crystal, system, theory, remark, result
"chlorinated m-HfO2(-111) (2.3 terminal Cl/nm², 6.9 bridging Cl/nm²)", "reaction Mo(PhEt)2 → Mo(PhEt)* + PhEt (Mo(PhEt)2 = bis(ethylbenzene)molybdenum), lateral cell area: 1.31 nm²", r²SCAN+rVV10, this method missed its lab check on barriers; a lower path may exist; a spin crossing wasn't calculated; an electron probably moves on adsorption; includes the strain of a crowded layer; the saddle may be that of another motion, activation energy E_a referenced to the adsorbed state 1.67 eV
bare TiN(100) surface, "reaction Mo(CO)6 → Mo(CO)5* + CO* at a full inhibitor layer of pivalic acid (bound by tBuCOOH → C5H9O2* + ½ H2; 3.9 per nm²), less one molecule per cell,, lateral cell area: 1.78 nm²", rev-vdW-DF2//r²SCAN+rVV10, not checked against measurements; its electronic state is in doubt, activation energy E_a referenced to the adsorbed state 3.05 eV; adsorbed-product state energy with respect to the isolated reactants 0.38 eV